DFT results

A neutral vacancy on the tellurium sublattice in ZnBeSeTe (space group #25) (32-atom cell, from the pure elements) was studied in LDA (remark: doubtful: it includes the strain energy of another functional's geometry), where its formation energy E_f equals 3.1 eV. Within SOGGA, a neutral vacancy on the tungsten sublattice (site 4 of 4) in W11V5 (space group #123) (32-atom cell, V-rich) (remark: doubtful: it includes the strain energy of another functional's geometry) is found to have a formation energy E_f of 4.5 eV. A neutral In vacancy in In2Ga2PSb3 (space group R-3m) (32-atom cell, from the pure elements) was studied in r2SCAN (remark: doubtful), where its formation energy E_f equals 1.1 eV. A neutral H interstitial in rock-salt ZrN (space group Fm-3m) (32-atom cell, N-rich) was studied in SCAN (remark: doubtful: it includes the strain energy of another functional's geometry), where its formation energy E_f equals 1.3 eV. A neutral vacancy on the lead sublattice in SnPbS2 (space group #2) (32-atom cell, from the pure elements) was studied in r2SCAN+rVV10 (remark: doubtful: the cells may differ in a second way, such as a distortion that only some of them made, so their differences needn't come from the stated change), where its formation energy E_f equals 1.0 eV. A neutral vacancy on the nickel sublattice (next to 9 Ni and 1 P) in Ni8LaP2 (space group #12) (33-atom cell, from the pure elements) was studied in r2SCAN, where its formation energy E_f equals 1.4 eV. Within SCAN, a neutral As-on-Sb antisite (site 2 of 2) in Ga7P4AsSb2 (space group Cm) (28-atom cell, from the pure elements) (remark: doubtful: it includes the strain energy of another functional's geometry) is found to have a formation energy E_f of -0.6 eV. Within HSE06, a neutral vacancy on the copper sublattice (site 1 of 3) in Cu9LaSr2 (space group #12) (36-atom cell, from the pure elements) (remark: doubtful: it includes the strain energy of another functional's geometry) is found to have a formation energy E_f of 0.7 eV. The neutral fluorine self-interstitial in AlHgCsF6 (space group #149) (27-atom cell, from the pure elements) was studied in PBEsol (remark: doubtful), where its formation energy E_f equals 0.3 eV. Within r2SCAN, a neutral vacancy on the antimony sublattice in Pd2YSb (space group #194) (32-atom cell, from the pure elements) is found to have a formation energy E_f of 2.8 eV. Neutral zinc on the cadmium site (site 2 of 4) in ZnCd4STe4 (space group #8) (30-atom cell, from the pure elements) was studied in vdW-DF2 (remark: doubtful: it includes the strain energy of another functional's geometry), where its formation energy E_f equals -0.5 eV. Within optB88-vdW, a neutral vacancy on the vanadium sublattice (site 1 of 2) in V2HfCaO8 (space group #119) (36-atom cell, from the pure elements) (remark: doubtful: it includes the strain energy of another functional's geometry) is found to have a formation energy E_f of 13.1 eV. A neutral Mo vacancy (next to 8 Mo and 4 Pt) in Mo6CoPt (space group P4/mmm) (32-atom cell, from the pure elements) was studied in HSE06 (remark: doubtful: it includes the strain energy of another functional's geometry), where its formation energy E_f equals 2.4 eV. Within PET-OMat-S (machine-learned potential), neutral sulfur on the copper site in CuKS (space group #194) (24-atom cell, from the pure elements) is found to have a formation energy E_f of 0.9 eV. Within HSE06, a neutral vacancy on the hafnium sublattice in AlHfC2 (space group #123) (32-atom cell, from the pure elements) (remark: doubtful: it includes the strain energy of another functional's geometry) is found to have a formation energy E_f of 9.5 eV. Within HSE06, neutral cesium on the rubidium site in AuRbCsP (space group #40) (32-atom cell, from the pure elements) (remark: doubtful: it includes the strain energy of another functional's geometry) is found to have a formation energy E_f of 0.0 eV. Within vdW-DF-cx, a neutral vacancy on the antimony sublattice (next to 5 Ag, 2 In and 2 Sn) in SnIn3Ag10Sb2 (space group #6) (32-atom cell, from the pure elements) (remark: doubtful: it includes the strain energy of another functional's geometry) is found to have a formation energy E_f of 1.0 eV. A neutral Pt-on-Ag antisite in HfPt6Ag (space group P4/mmm) (32-atom cell, from the pure elements) was studied in r2SCAN+SOC (remark: doubtful: it includes the strain energy of another functional's geometry), where its formation energy E_f equals 0.0 eV. A neutral O vacancy in TlSbO3 (space group R-3) (30-atom cell, from the pure elements) was studied in SevenNet-l3i5 (machine-learned potential), where its formation energy E_f equals 3.4 eV. A neutral vacancy on the magnesium sublattice in zincblende magnesium sulfide (54-atom cell, Mg-rich) was studied in r2SCAN, where its formation energy E_f equals 6.6 eV. Within LDA, a neutral vacancy on the oxygen sublattice (site 4 of 4) in HZn2BO4 (space group #4) (32-atom cell, from the pure elements) (remark: doubtful: it includes the strain energy of another functional's geometry) is found to have a formation energy E_f of 5.5 eV. Neutral fluorine in an interstitial position in Al3GaP2As2 (space group #160) (32-atom cell, from the pure elements) was studied in PBEsol, where its formation energy E_f equals -2.1 eV. Neutral silver on the gold site in SnAg7Au3 (space group #156) (33-atom cell, from the pure elements) was studied in HSE06 (remark: doubtful: it includes the strain energy of another functional's geometry), where its formation energy E_f equals 0.1 eV. Within r2SCAN, the neutral tellurium self-interstitial in Zn2La5Te (space group #140) (32-atom cell, from the pure elements) (remark: doubtful) is found to have a formation energy E_f of -1.7 eV. A neutral vacancy on the antimony sublattice (site 1 of 7) in AlIn6Sb7 (space group #1) (28-atom cell, from the pure elements) was studied in OFR2 (remark: doubtful: it includes the strain energy of another functional's geometry), where its formation energy E_f equals 2.7 eV. Within WC, a neutral vacancy on the gallium sublattice (site 5 of 5) in Ga5In2Sb7 (space group #1) (28-atom cell, from the pure elements) (remark: doubtful: it includes the strain energy of another functional's geometry) is found to have a formation energy E_f of 1.9 eV. Within PBEsol, a neutral vacancy on the arsenic sublattice (site 3 of 3) in Y6PAs5 (space group #12) (36-atom cell, from the pure elements) is found to have a formation energy E_f of 3.3 eV. Within PET-MAD-S 1.6 (machine-learned potential), neutral tin on the scandium site in Sn2Sc6O (space group #164) (27-atom cell, from the pure elements) is found to have a formation energy E_f of 0.5 eV. A neutral vacancy on the carbon sublattice (3-fold site) in lead squarate (PbC4O4) (space group #141) (36-atom cell, from the pure elements) was studied in MACE-MPA-0 (machine-learned potential), where its formation energy E_f equals 1.2 eV. Within r2SCAN+D3(BJ), neutral sulfur on the carbon site in V2CS2 (space group #164) (35-atom cell, from the pure elements) is found to have a formation energy E_f of 0.6 eV. A neutral vacancy on the arsenic sublattice in AlInAsSb (space group #115) (32-atom cell, from the pure elements) was studied in PBEsol+D3(BJ) (remark: doubtful: it includes the strain energy of another functional's geometry), where its formation energy E_f equals 2.9 eV. Within PBEsol, a neutral In vacancy in Li2InAlSe4 (space group I-42m) (40-atom cell, from the pure elements) is found to have a formation energy E_f of 4.3 eV.